Calculated properties

We ran r²SCAN on LaY₅Bi₆ (C2/m) (-2.4% uniaxial strain along [100]) and found that its volume is 32.1 Å³/atom.